baddeleyite-type hafnium oxide, Ca_{Hf}-W_{Hf}, most stable configuration of each charge state; r²SCAN (remark: not checked against measurements); relaxation volume ΔV_rel of the -1 charge state, Fermi energy at the valence band edge 3.4 Å³; Ω_rel for q = -1 with E_F at the conduction-band minimum 2.6 Å³
silicon carbide (space group F-43m), Al_Si substitutional defect at a 90° Shockley partial with C core, Burgers vector 1/6⟨112⟩, line along ⟨110⟩, glide plane (111), core structure: glide set, with the double-period reconstruction, one defect per 12.3 Å of line; dielectric-dependent r²SCAN hybrid on r²SCAN geometries (remark: the same calculation in r2SCAN missed its lab check in Si); E_b to the dislocation (q = -1, E_b > 0 attractive) 0.53 eV
clean AlN(10-10), ordered monolayer of the phosphonic acid C6H6F9O3P (R-PO(OH)2 → RPO3H* + H*, R = 1H,1H,2H,2H-perfluorohexyl, H* on a surface anion), coverage 3.24 molecules nm⁻², 1 per surface cell; rev-vdW-DF2 (remark: this kind of calculation missed its lab check; protons moved, so the layer isn't quite the equation's product); molecular layer thickness, taken as the vertical distance from the uncoated surface's top atom to the layer's top atom, H not counted 9.8 Å
diamond-cubic Ge (space group Fd-3m), Ag on Ge's site, at the measured lattice, charge -2, spin 1/2, about Cs symmetry, nucleus: Ge with 4 Ge at 2.44 to 2.45 Å, 3.99 Å from the atom with the most spin, mean of 3 alike; HSE (remark: probably depends on the cell's size; sensitive to the k-mesh; the isotropic part lacks core polarization); principal HFCC A(⁷³Ge), smallest in magnitude -5.47 MHz; ⁷³Ge A-tensor principal component (second largest in magnitude) -5.63 MHz; germanium-73 hyperfine interaction along the principal axis of strongest coupling -9.28 MHz
gaseous SiH3(CF3), name: (trifluoromethyl)silane; G0W0@ωB97X-D3(BJ)//ωB97X-D3(BJ); E_B of occupied level 7 (numbered from the HOMO, degenerate levels grouped) 20.0 eV
wurtzite GaN (10-10) slab model (space group P63mc, 6 cation layers, no substrate), bare 2×1 slab; r²SCAN on r²SCAN+rVV10 geometries (remark: not checked against measurements); surface energy (mean of both faces) 1.88 J m⁻²; excess energy over wurtzite bulk (P63mc) 322.3 meV per cation; unsigned vacuum potential jump ΔV_vac between opposite faces 0.00 eV
a bilayer of WSiGeN4 (N-Si-N-W-N-Ge-N from the bottom) on WSiGeN4 (N-Ge-N-W-N-Si-N from the bottom) in AbBcBbA BcCaCcB stacking, sites lettered from the bottom, anions in capitals; DFT-LDA (remark: not checked against measurements); interlayer separation measured between the facing planes of atoms 2.985 Å; ΔV (top vacuum − bottom vacuum) 172.2 mV; frequency of the shearing vibration between rigid layers 14.2 1/cm; LB mode frequency (rigid-layer approximation) 22.3 1/cm; ⟨φ⟩_top − ⟨φ⟩_bottom (layer averages of the electrostatic potential at the atoms) 167.9 mV
a-SiO2 surface at a coverage of 4.1 OH/nm², band of the O-H stretch of hydrogen-bonded OH bonded to Si (the highest in wavenumber of 3 such; one mode per cell) at the reacting site after the step O-H* + SiMe3(NC4H8) → O-SiMe2(NC4H8)* + CH4, A_cell = 1.5 nm²; r²SCAN+rVV10 (remark: such values missed their lab check in r2SCAN+rVV10; one small patch, and a learned potential made the glass; the product may have lower forms); harmonic vibrational frequency 3418 1/cm; harmonic freq. (deuterated, H → D) 2490 1/cm
Bi at the Σ3 (110) twist grain boundary in bcc Mo, substituting for Mo 1.2 Å from the boundary plane, one solute atom per 0.84 nm²; r²SCAN (remark: this method missed its lab check); ΔE_seg (bulk Mo substitutional reference, negative = exothermic segregation) -0.32 eV
(0001)-oriented β-Si3N4 with 6.0 NH2 and 6.0 NH surface species per nm², band of the rock of CH3 bonded to C (mixed with the C-C stretch of CH3 bonded to C; 2 modes per cell) at the reacting site after the step N-H* + Ru(EtCp)(dmpd) → N-Ru(EtCp)* + Hdmpd (dmpd = 2,4-dimethylpentadienyl), A_cell = 1.5 nm²; GGA-PBEsol (remark: not checked against measurements; the product may have lower forms); absolute IR intensity A per cell (E-field perpendicular to the surface) 0.7 km/mol
gas-phase dissociative ionization e⁻ + NbF4(OtBu) → NbF3(OtBu) + F⁺ + 2 e⁻; r²SCAN-D4//ωB97X-D3(BJ) (remark: not checked against measurements); thermochemical onset at 0 K 23.12 eV
Ta solute at the CSL-matched Mo(110)‖Ti(0001) interface, preferred site, one solute per 1.05 nm², interface cell of 15:14 surface cells, relative rotation 0.4°, strain applied to Ti 1.4% and -0.6%; r²SCAN (remark: an idealized interface, with no sites tried inside the Ti; the partner has distorted); nearest Mo neighbour distance from the Ta solute 2.72 Å; Hirshfeld magnetic moment of the Ta solute 0.00 μB; atomic volume of the Ta solute (Voronoi) 15.9 Å³
bare Ru(0001) surface, band of the symmetric N-H stretch of NH2 bonded to two Ru (one mode per cell) at the reacting site before the step NH2* → NH* + H* (earlier: NH2 is adsorbed alone), A_cell = 1.0 nm²; GGA-PBEsol (remark: such values missed their lab check in r2SCAN+rVV10); harmonic vibrational frequency 3316 1/cm
(110) CoF2 surface, reaction Co(CH3)* + F* + CH4(g) → Co(CH3)2* + HF(g) at a top Co atom (originally bonded to 5 F), A = 1.25 nm² per surface cell; r²SCAN+rVV10 (remark: not checked against measurements); reaction energy for uptake of the ligand 2.85 eV
Ge4Se3S (space group P-1), point defect Mo_{i}, ordered alloy; r²SCAN+rVV10 (remark: the spin is unsure; a lower state may be missing); number of unpaired electrons per defect of charge +3 3; number of unpaired electrons per defect of charge -2 0.0; m_loc(Mo), q = +3, PAW-sphere projection 2.08 μB
reaction HfH(NH2)CpCl* → HfH(NH2)Cl* + (Cp)* on Hf/N-terminated HfN(100); rev-vdW-DF2; d_TS(Hf-C), breaking bond 2.81 Å; magnitude of the imaginary vibrational wavenumber at the saddle point, slab kept rigid 36 1/cm; net adsorbate charge at the transition state from Bader analysis -0.83 e; zero-point energy correction to the forward activation energy -0.06 eV
bare TiN(100), C atom (in C9H17N2Zr; bonded to H, 2 C and Zr; one of 5 alike) of the adsorbed product of the step ZrCp(NMe2)3 → Zr(C5H5)(NMe2)2* + NMe2*, coverage 0.86 per nm²; r²SCAN ΔSCF on r²SCAN+rVV10 geometries (remark: not checked against measurements; the program warned about the relaxation's electronic state; the product may have lower forms); core-level C 1s binding-energy shift (relative to C bonded to H, 2 C and Zr in gaseous ZrCp(NMe2)3, after adding the adsorbate-free surface's work function) -1.89 eV; initial-state part of the C 1s shift (relative to C bonded to H, 2 C and Zr in gaseous ZrCp(NMe2)3, after adding the adsorbate-free surface's work function) 0.38 eV; final-state (screening) part of the C 1s shift (relative to C bonded to H, 2 C and Zr in gaseous ZrCp(NMe2)3, after adding the adsorbate-free surface's work function) -2.27 eV
gas-phase protolysis ScCp2Cl + N2H4 → Sc(NH2NH)CpCl + CpH; ωB97X-D3(BJ); reaction entropy ΔS_r (298 K, 1 bar) 15.9 J/(mol K); zero-point energy difference (products minus reactants) -6.5 kJ/mol
indium gallium zinc oxide (space group R3m), point defect Fe_{Zn}, ordered configuration, +1 charge state, 5 unpaired spins, carrier scattering excluded, defect density 1e20 cm⁻³; r²SCAN + T-matrix and Boltzmann transport (remark: this method missed its lab check on dopants that give free carriers; leaves out scattering by the defect's spin or reorientation; the real, disordered material conducts heat much less well); average defect scattering rate of 1.5 THz phonons from mass contrast alone 0.012 ns⁻¹
gaseous YEt2(NH2), name: amidodiethylyttrium; r²SCAN-D4//ωB97X-D3(BJ) (remark: not checked against measurements); IP_vert 7.29 eV; adiabatic ionization energy (AIE) including structural rearrangement of the cation 6.74 eV; adiabatic electron affinity including structural rearrangement of the anion 0.41 eV; E(neutral) − E(anion) at the rearranged anion geometry 0.78 eV
tetragonal strontium titanate (space group I4/mcm), point defect Zn_{Ti}, charge -1, spin 1/2, about C1 symmetry, nucleus: Zn with 6 O at 2.04 to 2.15 Å, part of the defect, 2.15 Å from the atom with the most spin; r²SCAN on HSE06 geometries (remark: this charge is never the stable one; some of the distortion may be the host's own); C_Q(⁶⁷Zn) 14.7 MHz; ∫(ρ↑ − ρ↓) dV over the atom's Voronoi cell 0.031 electrons
gaseous ZnMe(NEt2), name: (diethylamido)(methyl)zinc; binary-encounter-Bethe (BEB) theory on G0W0 levels//ωB97X-D3(BJ) (remark: not checked against measurements); electron-impact total ionization cross section (TICS) at 50 eV 19.0 Å²; electron-impact total ionization cross section (TICS) at 70 eV 20.3 Å²; electron-impact total ionization cross section (TICS) at 100 eV 20.0 Å²; electron-impact total ionization cross section (TICS) at 200 eV 16.4 Å²; electron-impact total ionization cross section (TICS) at 500 eV 10.1 Å²; electron-impact total ionization cross section (TICS) at 1000 eV 6.27 Å²
heavily doped ZnSe (F-43m) with 3.12% substitution of Zn by Li ([Li] = 6.9×10²⁰ cm⁻³), periodic charge-neutral doping, pristine r2SCAN lattice constants, SOC not included; HSE06 on r²SCAN geometries (remark: this method missed its lab check); shift of the absorption edge to higher energy 0.312 eV; hole effective mass from the plasma frequency 0.686 m_0; plasma energy E_p without background dielectric screening 1.18 eV
glassy La2O3, reaction La-O + NH3 → La-NH2 + H-O of one molecule with one La-O bond, at one representative 2.34 Å La–O bond, attacked La coordinated by 7 O, leaving O by 4 La at 96°, 102° and 102° to that bond; r²SCAN on r²SCAN+rVV10 geometries (remark: the same calculation in r2SCAN+rVV10 missed its lab check on reaction energies; a learned potential made the glass; other bonds change too; the search is unsure in glasses with a metal; the attacked bond doesn't fully break); product-state energy with the free molecule plus empty glass as the zero of energy (negative = more stable) 0.37 eV